compound  space group  theory  remark  result
scheelite-type zirconium(IV) silicate  -  DFT-r2SCAN  -  self-trapping energy of the electron polaron 0.70 eV; self-trapped electron level depth 1.58 eV; electron self-trapping energy at a metal or metalloid site 0.70 eV
TiV2O7  Pa-3, No. 205  DFT-r2SCAN  no self-trapped carrier was found  self-trapping energy of the electron polaron 0.00 eV
TiNb3O6  R-3  DFT-r2SCAN  no self-trapped carrier was found  self-trapping energy of the electron polaron 0.00 eV; electron self-trapping energy at a metal or metalloid site 0.00 eV
BaSn3O4  P-62c, No. 190  DFT-r2SCAN  no self-trapped carrier was found  self-trapping energy of the electron polaron 0.00 eV; electron self-trapping energy at a metal or metalloid site 0.00 eV
YV3O9  C2221, No. 20  DFT-r2SCAN  -  self-trapping energy of the electron polaron 0.59 eV; self-trapped electron level depth 1.50 eV
orthorhombic calcium hafnium oxide  Pnma, No. 62  DFT-r2SCAN  no self-trapped carrier was found  self-trapping energy of the electron polaron 0.00 eV; electron self-trapping energy at a metal or metalloid site 0.00 eV
pyrochlore lutetium stannate  -  DFT-r2SCAN  no self-trapped carrier was found  self-trapping energy of the electron polaron 0.00 eV
α-gallium oxide hydroxide  Pnma, No. 62  DFT-r2SCAN  no self-trapped carrier was found  self-trapping energy of the electron polaron 0.00 eV
ilmenite-type magnesium metastannate  R-3, No. 148  DFT-r2SCAN  no self-trapped carrier was found  self-trapping energy of the electron polaron 0.00 eV; electron self-trapping energy at a metal or metalloid site 0.00 eV
TaNbO4  I41/a, No. 88  DFT-r2SCAN  no self-trapped carrier was found  self-trapping energy of the electron polaron 0.00 eV
MgHgO2  R-3m, No. 166  DFT-r2SCAN  no self-trapped carrier was found  self-trapping energy of the electron polaron 0.00 eV
TiGeO4  P-421m, No. 113  DFT-r2SCAN  -  self-trapping energy of the electron polaron 0.11 eV; self-trapped electron level depth 0.71 eV; Ti-site electron polaron level below the conduction band edge 0.71 eV